- H-terminated Ge(100)-(2×1) with one H per dimer atom, reaction Ge-H* + HfCl4 → Ge-Cl* + HfHCl3 (ligand's swap with surface hydrogen), periodic surface cell, 1.28 nm²: r2SCAN+rVV10 d(Ge–Cl) at the TS (bond formed) 2.43 Å, d(Hf–H) at the TS (bond formed) 1.88 Å, TS bond length of the Ge–H bond that is cleaved 2.09 Å, TS bond length of the Hf–Cl bond that is cleaved 2.57 Å, minimum possible magnitude of the imaginary frequency at the saddle point 55 cm^-1
- β-Si3N4(0001) (NH2: 6.0 nm⁻², NH: 6.0 nm⁻²), etch step (*N)2(*NH)Ge(NH2) + HCl(g) → (*N)2(*NH)GeCl + NH3(g) (HCl replacing NH2; Ge in place of the reacting Si atom), supercell cross-section 1.50 nm²: r2SCAN+rVV10 (remark: the saddle covers only a later part of the step) Ge-Cl distance at the transition state (a bond that the reaction forms) 2.49 Å, N-H distance at the transition state (a bond that the reaction forms) 1.02 Å, scissile Cl–H bond length in the transition structure 2.60 Å, scissile Ge–N bond length in the transition structure 2.60 Å
- low-cristobalite SiO2(101) carrying 4.9 single silanol (≡Si–OH) sites per nm², etch step (*O)3GeF + HCl(g) → (*O)2GeClF + *OH (HCl breaking the Ge-O back bond; Ge in place of the reacting Si atom), supercell cross-section 1.63 nm²: r2SCAN+rVV10 Ge-Cl distance at the transition state (a bond that the reaction forms) 2.65 Å, O-H distance at the transition state (a bond that the reaction forms) 1.08 Å, scissile Cl–H bond length in the transition structure 1.69 Å, scissile Ge–O bond length in the transition structure 1.86 Å
- Cl-covered Si0.5Ge0.5(100) surface (2×1, 1 Cl on each dimer atom), etch step (*Ge)2(*SiCl)GeCl + Cl2(g) → (*Ge)2GeCl2 + *SiCl2 (Cl2 breaking the Ge-Si dimer bond), target Ge bound before the step to Cl at 2.16 Å, Si at 2.47 Å and two Ge neighbours at 2.44 and 2.45 Å, 2.47 Å bond severed, in-plane cell area 1.22 nm²: r2SCAN+rVV10 (remark: a state is metallic, and so sensitive to the k-mesh; one random arrangement of the alloy) Ge-Cl distance at the transition state (a bond that the reaction forms) 3.48 Å, Si-Cl distance at the transition state (a bond that the reaction forms) 2.60 Å, TS bond distance of the Cl–Cl bond cleaved in the reaction 2.33 Å, scissile Ge–Si bond length in the transition structure 2.57 Å, lower limit on the imaginary-mode frequency ν_i at the saddle point 217 cm^-1